| crystal | case | theory | remark | dissociation energy at 0 K [eV] |
|---|---|---|---|---|
| gas-phase unimolecular decomposition of the GaCl(OH)2 cation to the GaCl(OH) cation and neutral OH | - | ωB97M-V//ωB97X-D3(BJ) | not checked against measurements | 1.18 |
| gas-phase dissociation AlMe2(SiCl3)⁺ (rearranged) → AlMe2⁺ + SiCl3 | - | ωB97M-V//ωB97X-D3(BJ) | not checked against measurements | 0.93 |
| gas-phase dissociation YH(NHMe)2⁺ → Y(NHMe)2⁺ + H | - | ωB97M-V//ωB97X-D3(BJ) | not checked against measurements | 0.68 |
| the gas-phase dissociation C2HCl3⁻ → CCl2CH + Cl⁻ | parent molecule: trichloroethylene | ωB97M-V//ωB97X-D3(BJ) | not checked against measurements | 0.91 |
| gas-phase dissociation GaMe2(NHtBu)⁻ → GaMe(NHtBu) + CH3⁻ | - | ωB97M-V//ωB97X-D3(BJ) | not checked against measurements; the ion is at best metastable | 2.96 |
| GeFCl2⁺ + F dissociation pathway of isolated GeF2Cl2⁺ | - | ωB97M-V//ωB97X-D3(BJ) | not checked against measurements | 1.93 |
| gas-phase dissociation Hf(MeCp)⁻ → Hf + MeCp⁻ | - | ωB97M-V//ωB97X-D3(BJ) | not checked against measurements; a ground state's spin is unsure; an atom's spin-orbit lowering may be too small; more diffuse functions might bind the anion more | 2.75 |
| the gas-phase dissociation PCl2Br⁻ → PClBr + Cl⁻ | - | ωB97M-V//ωB97X-D3(BJ) | not checked against measurements | 1.14 |
| dissociation of gaseous TaH2⁺ into TaH and H⁺ | - | ωB97M-V//ωB97X-D3(BJ) | not checked against measurements; a ground state's spin is unsure | 8.83 |
| gas-phase dissociation RhCp(CO)(PH3)⁺ → RhCp(CO)⁺ + PH3 | - | ωB97M-V//ωB97X-D3(BJ) | not checked against measurements | 1.98 |
| gas-phase unimolecular decomposition of the SiCl(OH)2 cation to the SiCl(OH) cation and neutral OH | - | ωB97M-V//ωB97X-D3(BJ) | not checked against measurements | 5.67 |
| the gas-phase dissociation TeHCl⁻ → TeH + Cl⁻ | - | ωB97M-V//ωB97X-D3(BJ) | not checked against measurements | 0.58 |
| dissociation of gaseous CF3Br⁺ into CF3 and Br⁺ | - | ωB97M-V//ωB97X-D3(BJ) | not checked against measurements; a structure keeps a stray imaginary mode | 3.46 |
| WF4(AsH3)⁺ + O dissociation pathway of isolated WOF4(AsH3)⁺ | - | ωB97M-V//ωB97X-D3(BJ) | not checked against measurements | 5.00 |
| gas-phase reaction SbH2Cl⁻ → SbHCl + H⁻ | - | ωB97M-V//ωB97X-D3(BJ) | not checked against measurements | 2.86 |
| the gas-phase dissociation Ag(NH3)⁺ → Ag⁺ + NH3 | - | ωB97M-V//ωB97X-D3(BJ) | not checked against measurements | 1.84 |